Formula & Space group & System & Theory & Remark & Result \\
\hline
orthorhombic perovskite SrMoO$_3$ & Imma & biaxially strained by +1.6% in the (001) plane, cell otherwise fixed & EV93 & - & DOS within ~0.4 eV of E$_F$ 0.413 states/eV per atom \\
intermetallic CuNiPt$_2$ & P-1 & - & r²SCAN & doubtful & mean atomic volume 13.3 Å³/atom \\
intermetallic Co$_7$Al$_2$ & P-3m1 & spin polarization neglected & LDA & - & DOS within ~0.4 eV of E$_F$ 2.253 states/eV per atom \\
magnesium mercury zinc sulfide (Mg$_2$HgZnS$_4$) & Cm & -3% biaxial strain parallel to (010) & r²SCAN & - & median energy of optical transitions 6.705 eV; strain energy 13.30 meV per atom; ⟨σ$_∥$⟩ (tension positive) -3.056 GPa \\
Ruddlesden-Popper Ba$_2$SnO$_4$ & - & - & r²SCAN & - & C$_{33}$ 197.9 GPa; C$_{44}$ 43.51 GPa; ν (Hill average) 0.283; longitudinal sound speed in the polycrystalline material 5.290 km s⁻¹; aggregate shear-wave velocity V$_S$ 2.912 km s⁻¹; Debye temperature from elastic constants 379.9 K \\
Sc$_2$Si$_4$O$_{11}$ & P-1 & uniaxial [100] strain of -0.8% & r²SCAN+D3(BJ) & - & mean atomic volume 14.2 Å³/atom \\
chalcopyrite LiInTe$_2$ & - & - & GGA-PBEsol & - & mean atomic volume 32.4 Å³/atom \\
mu-W$_6$Fe$_7$ & - & - & GGA-PBEsol & doubtful & DOS within ~0.4 eV of E$_F$ 1.126 states/eV per atom; spin polarisation of the electronic states near the Fermi level -10.06 %; maximum atom-resolved spin moment 0.878 Bohr magnetons \\
Co4Al3 & I4/mmm & - & GGA-PBEsol & - & theoretical band gap 0.00 eV \\
Pb$_3$CdSSe$_3$ & P4mm & -1% biaxial strain parallel to (001) & WC & - & strain energy 2.508 meV per atom; ⟨σ$_∥$⟩ (tension positive) -1.528 GPa \\
Cd$_3$Be$_2$Se$_4$Te & R3m & - & PET-OMAD-S+D3(BJ) (machine-learned potential) & without LO-TO splitting & top zone-centre optical mode 532 cm^-1 \\
PbHg2ZnTe4 & P-4m2 & - & GGA-PBEsol & - & mean atomic volume 35.3 Å³/atom \\
CoPt4Ge3 & I4/mmm & on the lattice of CoPt4Cu3 & SOGGA & - & DOS within ~0.4 eV of E$_F$ 0.735 states/eV per atom; maximum atom-resolved spin moment 0.862 Bohr magnetons \\
Sn$_3$SeTe$_2$ & P-3m1 & ordering with P-3m1 symmetry, 33% of pairs unlike & GGA-PBEsol & - & unit-cell parameter a 4.355 Å; c lattice constant 10.66 Å; density 6.543 g/cm3; ⟨d$_{NN}$⟩ 3.058 Å \\
Cu2HgGeSe2Te2 & Amm2 & - & r²SCAN & - & configurational energy (Fmm2 ordering taken as zero) 2.662 meV per atom \\
SnSi2O6 & C222 & +2.4% biaxial strain in the (001) plane, other dimensions held & r²SCAN & doubtful & reciprocal of the direction-averaged inverse hole effective mass 3.663 m_e \\